Calculated properties

Si vacancy near the Al2O3/4H-SiC(0001) interface, depth 5.9 Å in 4H-SiC from interface 1, Si-face (0001) 4H-SiC/Al2O3, 4-fold C-coordinated site
functional: r2SCAN meta-GGA
remark: one site in one model; shallow levels aren't counted; the defect moves or rebonds away from this site
stable charge state at the VBM of 4H-SiC: 2 e
q at EF = E_CBM (4H-SiC): -3 e

C vacancy near the 4H-SiC/nitrided SiO2 interface, polar faces, 0.8 Å into the 4H-SiC from interface 2, the C face, (000-1), of 4H-SiC against nitrided SiO2, at a site bonded to 1 O + 3 Si
functional: HISS
remark: one site in one model; shallow levels aren't counted; the defect moves or rebonds away from this site
stable charge state at the VBM of 4H-SiC: 2 e
q at EF = E_CBM (4H-SiC): 0.00 e